Simulation summary

aqueous C4H7NO4, singlet, protonated at amine N and carboxyl O; ligand, in any protonation state: iminodiacetate | B3LYP-D4/C-PCM with 12 explicit outer waters | mean number of hydrogen bonds donated to the outer waters: 3 | mean number of hydrogen bonds accepted from the outer waters: 6
C7H6O2 in water, singlet, protonated at carboxyl O; ligand, in any protonation state: benzoate | B3LYP-D4/C-PCM with 12 explicit outer waters | mean number of hydrogen bonds donated to the outer waters: 1 | mean number of hydrogen bonds accepted from the outer waters: 1.7
C5H6N⁺(aq), singlet; ligand, in any protonation state: pyridine | B3LYP-D4/C-PCM with 12 explicit outer waters | mean number of hydrogen bonds donated to the outer waters: 1 | mean number of hydrogen bonds accepted from the outer waters: 0.0
C7H7N2⁺(aq), singlet, protonated at ring N ×2; ligand, in any protonation state: benzimidazole | B3LYP-D4/C-PCM with 12 explicit outer waters | mean number of hydrogen bonds donated to the outer waters: 2 | mean number of hydrogen bonds accepted from the outer waters: 0.0
C6H5O(1−) (solvent: water), singlet; ligand, in any protonation state: phenolate | B3LYP-D4/C-PCM with 12 explicit outer waters | mean number of hydrogen bonds donated to the outer waters: 0.0 | mean number of hydrogen bonds accepted from the outer waters: 4
aqueous C3H8NO2S⁺, singlet, protonated at amine N, carboxyl O and thiol S; ligand, in any protonation state: L-cysteinate | B3LYP-D4/C-PCM with 12 explicit outer waters | mean number of hydrogen bonds donated to the outer waters: 3.3 | mean number of hydrogen bonds accepted from the outer waters: 2.3